Calculated properties

At the the study of doping limits (r²SCAN, against HSE06's band edges) level, orthorhombic Li2ZnSi2Te2Se4 (Fdd2, no. 43) shows a p-type doping limit above the valence-band top of 0.88 eV, a n-type doping limit below the conduction-band bottom of 1.27 eV and a lower doping limit of 0.88 eV.

At the r²SCAN level, tetragonal La2ZnO4 (I4/mmm, no. 139) shows a volume of 14.7 Å³/atom.

According to r²SCAN, cubic TlUO3 (Pm-3m, no. 221) has a net moment of 0.00 μB/atom.

According to r²SCAN, the tetragonal Pd2CuAl(100) surface (I4/mmm, no. 139) has a work function of 4.57 eV.

According to r²SCAN+rVV10, orthorhombic CsLu2CuTeSe3 (Cmcm, no. 63) has a bulk modulus of 52 GPa.

According to r²SCAN, the hexagonal NaPd5(30-31) surface (P6/mmm, no. 191) has a work function of 4.44 eV.

According to HSE, tetragonal MgCdBe2S4 (I-4, no. 82) has a theoretical least direct gap of 4.19 eV.

At the r²SCAN, with a core hole level, monoclinic GdTi4C2O4 (P2/m, no. 10) (element: O) shows a mean O 1s binding energy with a core hole of 530.63 eV and a range of the O 1s binding energies over the sites of 0.55 eV.

At the HSE level, In2(CN2)3 (C2) shows a theoretical least direct gap of 2.13 eV.

According to r²SCAN, orthorhombic Zr6ON2 (Pnnm, no. 58) has an energy of formation of -1.55 eV/atom.

According to r²SCAN, the trigonal ThRu2P2(10-11) surface (P3221, no. 154) has a surface energy of 1.53 J/m2.

According to HSE, monoclinic Lu2TeSIBr (P21/m, no. 11) has a net moment of 0.00 μB/atom.